DFT results

thallium silver telluride (TlAg5Te4) [Immm] was studied in r2SCAN+rVV10, where its Ag–Te nearest-neighbor distance equals 2.77 Å and its Tl–Te nearest-neighbor distance equals 3.24 Å. Within r2SCAN+rVV10, Ca(O2)Cl2 [C2/m] is found to have a shortest O–O bond length of 1.21 Å and a Ca–Cl nearest-neighbor distance of 2.74 Å.